Simulation summary

compound  space group  system  theory  remark  result
quartz (SiO₂)  P3₂21, no. 154  Sn-for-Si substitution neighboring a B-for-Si substitution, charge 0, spin 1/2, about C1 symmetry, nucleus: Si with 4 O at 1.60 to 1.65 Å, 3.11 Å from the atom with the most spin  HSE  -  spin density integrated over the atom's Voronoi cell -0.001 electrons; l = 0 projected spin population in the atom's PAW sphere -0.002 electrons; integrated p spin density inside the atomic PAW sphere -0.004 electrons; integrated d spin density inside the atomic PAW sphere 0.002 electrons
hydrogen-passivated germanium (111) surface  -  reaction SnH4(g) + H* → SnH3* + H2(g) (exchange with a surface group; the two bonds swap partners) at a surface Ge atom, surface cell area 1.25 nm²  RPBE//r²SCAN+rVV10  not checked against measurements; other bonds change too; the product isn't quite the equation's  reverse barrier from the adsorbed products 1.16 eV
R3m-phase InGaZnO₄ doped on the Ga site at Sb/(Sb + Ga) = 11.1 at.% (1.4×10²¹ Sb atoms/cm³)  -  periodically doped crystal, Ga and Zn segregated by layer, neutral dopants, cell held at the pristine r2SCAN size and shape, no spin-orbit interaction  r²SCAN  not checked against measurements; one dopant per cell can't show mixed charge states  no. of free carriers per dopant (host conduction or valence band) 0.00
In-Ga-Zn oxide (amorphous, 3:1:2 metal atomic ratio)  -  O atom (bonded to 1 In, 2 Ga and 1 Zn; 3.15 Å from the defect) at an O vacancy (charge 0; the missing O was bonded to 2 In and 1 Ga; nearest metals In at 1.7 Å, In at 2.3 Å, Ga at 2.4 Å, Ga at 3.1 Å and Zn at 3.5 Å)  LAK on r²SCAN geometries  such values missed their lab check; a learned potential made the glass; it may ionize in a larger cell  C_Q(¹⁷O) -2.37 MHz
H₂O₂ + Si(OH)₃(SnH₃) → H₂O + Si(OH)₃(OSnH₃) (in water)  -  solutes in molecular (undissociated) form, 1 M in pure water, implicit solvation only  PBE0-D3(BJ)/SMD//B3LYP-D4  checked against only a few measurements  ΔG at 25 °C -447.5 kJ/mol
wurtzite AlN  P63mc  O on N's site next to interstitial H, charge +1, spin 1/2, about Cs symmetry, nucleus: Al with 4 N at 1.88 to 1.90 Å, 4.01 Å from the atom with the most spin  r²SCAN on HSE06 geometries  this charge is never the stable one; the isotropic part lacks core polarization  a_iso(²⁷Al) 22.2 MHz; axial hyperfine coupling constant b of ²⁷Al with A∥ = a + 2b 2.21 MHz
Al₃Ti  I4/mmm, no. 139  free-standing (112) slab, 0.69 nm thick,, D022 structure, 3 atomic layers  PBEsol on rescaled r²SCAN geometries  functionals differ widely on its moments  g(E_F), electronic density of states per atom at the Fermi level 0.942 states/(eV atom)
ZB InP  -  Pt interstitial  r²SCAN+rVV10 with HSE06 band edges  a lower state may be missing; a further charge may be stable  minimum stable charge state 0.00 e